First-principles data

m-HfO2, Te substitutional on O (TeO), charge +1, spin 1/2, on the O site with 3 Hf at a mean 2.08 Å, about C1 symmetry, nucleus: O with 4 Hf at 2.08 to 2.33 Å, 2.84 Å from the atom with the most spin | HSE06 (remark: this charge is never the stable one) | isotropic hyperfine parameter a for ¹⁷O: -9.62 MHz | anisotropic part b of the ¹⁷O hyperfine interaction (A∥ = a_iso + 2b): -2.14 MHz | ¹⁷O CQ: -1.24 MHz | η: 0.43 | Voronoi spin population of the atom: 0.016 electrons | integrated s spin density inside the atomic PAW sphere: 0.001 electrons
α-Al2O3 (#167), Ag substitutional on Al (AgAl), charge 0, spin 1, about C3 symmetry, nucleus: O with 4 Al at 1.84 to 2.00 Å, 4.2 Å from the atom with the most spin, mean of 3 alike | HSE06 | isotropic hyperfine parameter a for ¹⁷O: -2.61 MHz | anisotropic part b of the ¹⁷O hyperfine interaction (A∥ = a_iso + 2b): -1.11 MHz | ¹⁷O CQ: 2.20 MHz | η: 0.79 | Voronoi spin population of the atom: 0.012 electrons | integrated s spin density inside the atomic PAW sphere: 0.001 electrons